At the r2SCAN meta-GGA level, a (010) slab of Ba2YS3 (barium yttrium sulfide) (about 13 Å thick, orientation given in the ordered crystal's axes, with oxygen in place of the outermost sulfur) shows a work function of 2.39 eV.
According to vdW-DF-cx, As substituting for Cd in CdCN2 (R-3m) (1 in 8) (remark: doubtful) has a net spin moment of the cell of 0.000 μB and a largest spin moment on one atom of 0.000 μB.
At the OFR2 level, a (100)-oriented surface of LaRhAgGa2 intermetallic (P4/nmm) (film 8.6 angstroms in thickness) shows a work function of 3.77 eV.
According to HSE06 hybrid DFT, a (10-10)-oriented surface of Sc3CoIn intermetallic (P63/mmc) (film 17.7 angstroms in thickness) has a calculated band gap of 0.00 eV.
According to r2SCAN meta-GGA, neutral V(Pd) (next to 12 Pd) in Pd7Ni intermetallic (Fm-3m) (32-atom host supercell) has a mean outward shift of the defect site's first shell of neighbours of -0.050 Å and a largest shift of a host atom of 0.050 Å.
According to DFT-LDA, a neutral Ca vacancy in CaB2S4 (Cc) (42-atom cell) has a net spin moment of the cell of 0.000 μB and a largest spin moment on one atom of 0.000 μB.
At the PET-OMat-S (machine-learned potential) level, neutral V(In) (next to 2 As and 2 S) in In3AgAs2S2 (P-4m2) (relative to the pure elements, supercell of 32 atoms) shows a formation energy of 3.39 eV.
According to SevenNet-l3i5+D3(BJ) (machine-learned potential), a (100)-oriented surface of KLiZnTe2 (potassium lithium zinc telluride) (C2/m) (film 6.0 angstroms in thickness) has a surface energy of 0.38 J/m2.
According to DFT (PBEsol), a (100)-oriented surface of TaNb2Si2 (tantalum niobium silicide) (P4/mbm) (film 10.0 angstroms in thickness) has a density of states within about 0.2 eV of the Fermi level of 0.603 states/eV per atom.
According to HSEsol, neutral Ga(In) (next to 1 Ga, 2 Se and 1 Te) in a sheet of Ga4In2Te5Se (36-atom host supercell) has a calculated widest gap near the Fermi level of 2.082 eV and a calculated gap between filled and empty levels of 2.082 eV.
According to HISS, a (10-10) slab of WCr2 intermetallic (around 8 Å in thickness) has a work function of 4.67 eV.
At the SevenNet-l3i5 (machine-learned potential) level, platinum (110) (I4/mmm) (film 21.3 angstroms in thickness) shows a surface energy of 1.34 J/m2. As measured, Pt (Fm-3m) has a mean surface energy of 2.28 J/m² (solid at melting point).
At the MS-PBEl level, BeSrSbH (11-20) (P3m1) (film 12.6 angstroms in thickness) shows a calculated smallest direct gap of 1.770 eV.
At the vdW-DF2 level, Sc substituting for Ti (site 1 of 2) in TaTi3C4 (Cmmm) (1 in 12) shows a density of states within about 0.4 eV of the Fermi level of 0.221 states/eV per atom.
According to TPSS, neutral Sr(i) in strontium metatantalate (P4/mmm) (relative to the pure elements, supercell of 36 atoms) (remark: doubtful: it includes the strain energy of another functional's geometry) has a formation energy of -2.46 eV.
According to MACE-MPA-0 (machine-learned potential), ordered InSb0.25P0.75 (P-43m) has a formation energy of -0.17 eV/atom.
According to DFT (PBEsol), the (100) surface of BaRhGe3 (I4mm) (4.5 Å film) has a calculated band gap of 0.00 eV.
At the DFT (PBEsol) level, Mo(Ru) (8-fold site) in V4Ru3Co intermetallic (P4/mmm) (1 out of 12) shows a density of states within about 0.4 eV of the Fermi level of 1.276 states/eV per atom, a spin polarisation near the Fermi level of -0.09 %, a net spin moment of the cell of 6.931 μB and a largest spin moment on one atom of 0.990 μB.
According to DFT (PBEsol), a neutral Sc vacancy (site 1 of 3) in Sc5CuZn4 (P4/mmm) (40-atom cell, from the pure elements) has a formation energy of 2.14 eV.
At the rVV10 level, Li2RuBr6 (lithium ruthenium bromide) (P-31m) shows a lowest optical phonon at the zone centre (negative if imaginary) of 52.41 cm⁻¹.
According to DFT-LDA, ScIn2N3 (scandium indium nitride) (P-3m1) has a calculated band gap of 1.16 eV.
At the r2SCAN meta-GGA level, Zn substituting for Cu in Cu2GaAlS4 (I-42m) (6.25% Zn) shows a lattice constant a of 5.286 Å, a lattice constant c of 10.66 Å, a mean distance from the doped site to its 4 nearest neighbours of 2.329 Å and a change in volume per atom of 1.002 %.
According to r2SCAN meta-GGA, MnNaSi2O6 clinopyroxene has a largest spin moment on one atom of 3.447 μB.
At the DFT-LDA level, a (11-20)-oriented surface of MgHfAs2 (magnesium hafnium arsenide) (R-3m) (film 5.7 angstroms in thickness) shows a work function of 4.57 eV.